| formula | case | theory | remark | result |
|---|---|---|---|---|
| I41/amd Zr9S2(001) on P-3m1 ZrSe2(0001) | - | r2SCAN+rVV10 with HSE06 band edges | this method failed a lab check: a barrier's change between two metals on one substrate | n-type SBH 0.13 eV; p-type SBH 0.71 eV |
| film of CoSn(0001) on SmSF(001) | - | r2SCAN+rVV10 with HSE06 band edges | this method failed a lab check: a barrier's change between two metals on one substrate; 4f levels left out | n-type SBH -0.06 eV; p-type SBH 2.10 eV |
| F as an interstitial at the interface of ScSi(010) on Si(001) | 1.69×10¹⁴ per cm² | r2SCAN | the Fermi level reaches a band edge; an idealized interface; this method failed its lab check | n-type Schottky barrier height -0.03 eV; hole Schottky barrier height 0.81 eV |
| film of NbGa₃(001) on BaMg₂As₂(0001) | - | r2SCAN+rVV10 with HSE06 band edges | this method failed a lab check: a barrier's change between two metals on one substrate | n-type SBH 0.14 eV; p-type SBH 1.43 eV |